Computed values

PBEsol predicts that GaTiP [P-62m, #189] has a density ρ of 5.495 g/cc, an avg. NN distance r<sub>NN</sub> of 2.517 Å, a lattice parameter a of 6.659 Å, a lattice parameter c of 3.507 Å and a mean distance between the titanium site and the 10 closest atoms of 2.726 Å.